Simulation summary

evGW0@r2SCAN gives monoclinic Ba$_{2}$Nb$_{2}$O$_{7}$ (space group C2/m, no. 12) (+1.5% uniaxial deformation along [010]) a theoretical band gap E$_{g}$ of 5.97 eV.

optB88-vdW predicts that orthorhombic Hf$_{3}$TaC$_{4}$ (space group Cmmm, no. 65) has a theoretical band gap E$_{g}$ of 0.00 eV.

PBEsol predicts that tetragonal ordered Cd$_{0.6}$Hg$_{0.4}$Se (space group I$\bar{4}$m2, no. 119) has a theoretical band gap E$_{g}$ of 0.00 eV.

SOGGA predicts that cubic Ca$_{6}$Mg$_{2}$N (space group Fm$\bar{3}$m, no. 225) has a theoretical band gap E$_{g}$ of 0.00 eV.